compound	symmetry	theory	remark	net magnetization [μB per atom]
CoHfSn	#216	r2SCAN	-	0.00
NiIr2Zn	I-4m2	r2SCAN	-	0.00
K2S3Si	#12	r2SCAN	-	0.00
AlO32Rh7V8	#12	r2SCAN	-	0.00
BaAl2Ge2	Pnma	r2SCAN	-	0.00
H4LaNi	#63	r2SCAN	-	0.00
Au2BaTh3	#123	r2SCAN	-	0.00
Al6Tb2Th	#164	r2SCAN	4f moments left out	0.00
wolframite InO4Ta	#13	r2SCAN	-	0.00
N6ScW3	#193	r2SCAN	-	0.00
B2Ir2Th	#70	r2SCAN	-	0.00
AsBaIO2	#63	r2SCAN+rVV10	-	0.00
Ca2O7Si2Sr	#139	r2SCAN	-	0.00
IrLaP	#109	r2SCAN	-	0.00
elpasolite Cl6Cs2NaSc	-	r2SCAN+rVV10	-	0.00
W2O5Cl2	Fmm2	r2SCAN+D4	-	0.00